At the r²SCAN level, the (001) facet of Bi2SO6 (space group C2/c) (3.9 Å thick film) shows a γ_surf of 0.36 J m-2.

At the HSE06 level, the (110) surface of TaRuCoZn (space group F-43m) (12.7 Å film) (remark: doubtful: it includes the strain energy of another functional's geometry) shows a γ_surf of 2.92 J m-2.

At the PBEsol level, the (110) facet of Cu2Al5 (space group I4/mmm) (9.9 Å thick film) shows a γ_surf of 1.24 J m-2.

At the PET-MAD-S 1.6 (machine-learned potential) level, the (11-20) facet of ZrCuAl (space group P-6m2) (8.4 Å thick film) shows a γ_surf of 1.92 J m-2.

At the SevenNet-0 (machine-learned potential) level, the (110) facet of Y2RuNi (space group P4/mmm) (9.5 Å thick film) shows a γ_surf of 1.06 J m-2.

At the WC level, the (010) facet of SrBiF5 (space group C2/c) (8.0 Å thick film) (remark: doubtful: it includes the strain energy of another functional's geometry) shows a γ_surf of 0.53 J m-2.

At the SevenNet-l3i5 (machine-learned potential) level, the (11-20) facet of SrMg2P2 (space group P-3m1) (6.4 Å thick film) shows a γ_surf of 0.79 J m-2.

According to rev-vdW-DF2, the (010) surface of BaN6 (space group P21/m) (10.8 Å film) (remark: doubtful: it includes the strain energy of another functional's geometry) has a γ_surf of 0.42 J m-2.

At the PBEsol level, the (110) surface of MgSn2 (space group C2/m) (9.2 Å film) shows a γ_surf of 0.60 J m-2.

At the r²SCAN level, the (001) surface of Ir2RhAl8 (space group Immm) (11.4 Å film) shows a γ_surf of 1.81 J m-2.

At the PBEsol level, the (11-20) facet of hematite (diiron trioxide) (9.4 Å thick film) (remark: doubtful: the cells may be in different spin or electronic states, so their differences needn't come from the stated change) shows a γ_surf of 1.37 J m-2. Experiment gives Fe2O3 (R-3c) a mean surface energy of 1.35 J/m² (300 K).

At the r²SCAN level, the (110) facet of MnRhPtAl (space group F-43m) (8.6 Å thick film) shows a γ_surf of 1.81 J m-2.

At the r2SCAN+rVV10 level, the (111) facet of L12 titanium trialuminide (space group Pm-3m) (11.4 Å thick film) (remark: doubtful: it includes the strain energy of another functional's geometry) shows a γ_surf of 1.26 J m-2.

According to r2SCAN+rVV10, the (010) facet of CaMgNi2In4 (space group Amm2) (6.3 Å thick film) (remark: doubtful: it includes the strain energy of another functional's geometry) has a γ_surf of 1.20 J m-2.

According to BEEF-vdW, the (100) facet of BiAlO3 (space group Pnma) (5.4 Å thick film) (remark: doubtful: it includes the strain energy of another functional's geometry) has a γ_surf of 0.56 J m-2.

At the CHGNet 0.3.0 (machine-learned potential) level, the (100) facet of V4Ru4Ir5 (space group I4/m) (14.5 Å thick film) shows a γ_surf of 1.86 J m-2.

According to r²SCAN, the (010) surface of SrCuInSe3 (space group P21/m) (10.1 Å film) has a γ_surf of 0.49 J m-2.

According to HSE06, the (010) facet of CsAsH2 (space group Cm) (14.8 Å thick film) has a γ_surf of 0.13 J m-2.

According to PET-OMat-S (machine-learned potential), the (100) facet of RuNiGeSi (space group P21) (4.6 Å thick film) has a γ_surf of 1.76 J m-2.

According to r²SCAN, the (10-10) surface of V2ZnN (space group P63/mmc) (9.9 Å film) has a γ_surf of 2.61 J m-2.

According to MACE-MPA-0 (machine-learned potential), the (100) facet of CoNi3Al3 (space group Imm2) (6.6 Å thick film) has a γ_surf of 1.82 J m-2.

According to MEAM (force field), the (11-20) facet of Pd2Cu7 (space group P-31m) (4.5 Å thick film) has a γ_surf of 1.40 J m-2.

At the HSE06 level, the (010) surface of CuBiO2 (space group C2/m) (3.6 Å film) shows a γ_surf of 0.23 J m-2.

At the HSE06 level, the (001) facet of YRh4Ge2 (space group P42/mnm) (7.7 Å thick film) (remark: doubtful: it includes the strain energy of another functional's geometry) shows a γ_surf of 2.05 J m-2.

At the r2SCAN+SOC level, the (110) facet of RuRh4Al5 (space group P4/mmm) (4.2 Å thick film) (remark: doubtful: it includes the strain energy of another functional's geometry) shows a γ_surf of 2.33 J m-2.

According to MS1, the (100) facet of PdGa3 (space group Cmcm) (8.5 Å thick film) (remark: doubtful: it includes the strain energy of another functional's geometry) has a γ_surf of 0.92 J m-2.

At the r2SCAN+SOC level, the (100) facet of IrAsTe (space group P21/c) (12.4 Å thick film) (remark: doubtful: it includes the strain energy of another functional's geometry) shows a γ_surf of 0.74 J m-2.

At the HSE06 level, the (010) surface of MgNiIn (space group Pnma) (6.4 Å film) (remark: doubtful: it includes the strain energy of another functional's geometry) shows a γ_surf of 1.01 J m-2.

According to MS-PBEl, the (110) facet of TiAu2Al (space group Fm-3m) (11.3 Å thick film) (remark: doubtful: it includes the strain energy of another functional's geometry) has a γ_surf of 1.40 J m-2.

According to HSE12s, the (11-20) surface of AuCoO2 (space group R-3m) (10.0 Å film) (remark: doubtful: it includes the strain energy of another functional's geometry) has a γ_surf of 0.99 J m-2.

At the MACE-MPA-0 (machine-learned potential) level, the (110) surface of Sc3MnNi2 (space group P4/mmm) (8.8 Å film) shows a γ_surf of 1.10 J m-2.

According to PBEsol, the (10-10) facet of BaRh2In (space group R-3m) (6.7 Å thick film) has a γ_surf of 1.25 J m-2.